- Mo(CH3NCH2)(N(CH3)2) adsorbed on Mo/Si-terminated tetragonal MoSi2(110): rev-vdW-DF2 Mo-H bond length of the adsorbed species 2.08 Å, C-H bond length of the adsorbed species 1.15 Å